{"compound": "DyPm2Li3Te6", "space_group": "C2/m, monoclinic", "method": "r²SCAN+rVV10", "remark": "4f levels left out", "calculated band-gap energy [eV]": 1.1}
{"compound": "RbPdF5", "space_group": "Imma", "method": "HSE06", "calculated band-gap energy [eV]": 2.1}
{"compound": "C7H6N4S3", "space_group": "P21, monoclinic", "method": "HSE06", "calculated band-gap energy [eV]": 1.8}
{"compound": "InAg2EuS4", "space_group": "I-42m, tetragonal", "method": "HSE06", "calculated band-gap energy [eV]": 0.0}
{"compound": "C5H4O2N2", "space_group": "P21/m, monoclinic", "method": "HSE06", "calculated band-gap energy [eV]": 4.3}
{"compound": "ZnZrSc2C", "space_group": "P4/mmm, tetragonal", "method": "r2SCAN", "calculated band-gap energy [eV]": 0.0}
{"compound": "Cs2NaPmCl6", "space_group": "Fm-3m", "method": "HSE06", "remark": "4f levels left out", "calculated band-gap energy [eV]": 6.3}
{"compound": "ZrNbAs", "space_group": "Pmmn", "method": "r2SCAN", "calculated band-gap energy [eV]": 0.0}
{"compound": "C11H11CdNO5", "space_group": "P-1, triclinic", "method": "r²SCAN+rVV10", "calculated band-gap energy [eV]": 3.5}
{"compound": "AgCu3Ta4O12", "space_group": "Im-3", "method": "HSE06", "calculated band-gap energy [eV]": 1.2}
{"compound": "Pd3Sn2Se2", "space_group": "R-3m", "method": "HSE06", "calculated band-gap energy [eV]": 0.0}
{"compound": "MnTl2KCl6", "space_group": "P-1, triclinic", "method": "HSE06", "calculated band-gap energy [eV]": 1.8}
{"compound": "AuPdAg2I6", "space_group": "P-1, triclinic", "method": "HSE06", "calculated band-gap energy [eV]": 0.5}
{"compound": "Mo6SrS8", "space_group": "R-3, rhombohedral", "method": "HSE06", "calculated band-gap energy [eV]": 0.3}
{"compound": "CuPbSF", "space_group": "P4/nmm, tetragonal", "method": "HSE06", "calculated band-gap energy [eV]": 1.9}
{"compound": "C14H17N3O3", "space_group": "P-1", "method": "HSE06", "calculated band-gap energy [eV]": 2.4}